Computed values

crystal & symmetry & functional & result \\
\hline
Pb$_4$La$_3$BiO$_{14}$ & C2, No. 5 & DFT (r2SCAN) & avg. Bader charge (Pb) 2.14 e; avg. Bader charge (La) 2.20 e; avg. Bader charge (Bi) 1.96 e; avg. Bader charge (O) -1.22 e \\
C$_{22}$H$_{34}$Cu$_2$I$_2$O$_4$S$_4$ & C2/m, No. 12 & r²SCAN+rVV10 & avg. Bader charge (Cu) 0.41 e; avg. Bader charge (H) 0.05 e; avg. Bader charge (C) 0.14 e; avg. Bader charge (O) -1.13 e; avg. Bader charge (S) -0.04 e; avg. Bader charge (I) -0.51 e \\
C$_{22}$H$_{12}$F$_8$N$_6$NiO$_2$ & P-1, No. 2 & r²SCAN+rVV10 & avg. Bader charge (Ni) 1.01 e; avg. Bader charge (C) 0.59 e; avg. Bader charge (O) -1.20 e; avg. Bader charge (N) -1.27 e; avg. Bader charge (H) 0.11 e; avg. Bader charge (F) -0.67 e \\
C$_8$H$_{10}$N$_2$O$_2$ & P2$_1$, No. 4 & r²SCAN+rVV10 & avg. Bader charge (C) 0.29 e; avg. Bader charge (H) 0.18 e; avg. Bader charge (O) -1.22 e; avg. Bader charge (N) -0.85 e \\
BaAu$_2$SiSe$_3$S & P1, No. 1 & r²SCAN+rVV10 & avg. Bader charge (Ba) 1.54 e; avg. Bader charge (Au) -0.01 e; avg. Bader charge (Si) 2.29 e; avg. Bader charge (Se) -0.91 e; avg. Bader charge (S) -1.10 e \\
BaNiSi & P213 & DFT (r2SCAN) & avg. Bader charge (Ba) 1.17 e; avg. Bader charge (Ni) -0.75 e; avg. Bader charge (Si) -0.43 e \\
SrPt$_2$Cd$_4$ & P4$_2$/mnm, No. 136 & DFT (r2SCAN) & avg. Bader charge (Sr) 1.45 e; avg. Bader charge (Pt) -1.18 e; avg. Bader charge (Cd) 0.23 e \\
Y$_2$Rh$_2$Zn & C2/c, No. 15 & DFT (r2SCAN) & avg. Bader charge (Y) 1.62 e; avg. Bader charge (Rh) -1.50 e; avg. Bader charge (Zn) -0.23 e \\
Sc$_6$RuGe$_2$ & P-62m, No. 189 & DFT (r2SCAN) & avg. Bader charge (Sc) 1.40 e; avg. Bader charge (Ru) -3.66 e; avg. Bader charge (Ge) -2.36 e \\
TiMoNi$_{14}$ & P4/mmm, No. 123 & DFT (r2SCAN) & avg. Bader charge (Ti) 1.46 e; avg. Bader charge (Mo) 0.76 e; avg. Bader charge (Ni) -0.16 e \\
YSc$_2$Mg$_2$ & Cmcm, No. 63 & DFT (r2SCAN) & avg. Bader charge (Y) 0.83 e; avg. Bader charge (Sc) 0.59 e; avg. Bader charge (Mg) -0.88 e \\
Ag$_2$Mg$_2$F$_7$ & Fd-3m, No. 227 & DFT (r2SCAN) & avg. Bader charge (Ag) 1.09 e; avg. Bader charge (Mg) 1.79 e; avg. Bader charge (F) -0.82 e \\
ScPtCu & Cmcm & DFT (r2SCAN) & avg. Bader charge (Sc) 1.66 e; avg. Bader charge (Pt) -1.53 e; avg. Bader charge (Cu) -0.13 e \\
Tb$_2$Mo$_3$Si$_4$ & P2$_1$/c, No. 14 & DFT (r2SCAN) & avg. Bader charge (Tb) 1.41 e; avg. Bader charge (Mo) 0.21 e; avg. Bader charge (Si) -0.86 e \\
Hf2V4Cu3C3 & C2/c & DFT (r2SCAN) & avg. Bader charge (Hf) 1.72 e; avg. Bader charge (V) 1.20 e; avg. Bader charge (Cu) -0.85 e; avg. Bader charge (C) -1.89 e \\
ScVCo & Imma, No. 74 & DFT (r2SCAN) & avg. Bader charge (Sc) 1.42 e; avg. Bader charge (V) 0.11 e; avg. Bader charge (Co) -1.53 e \\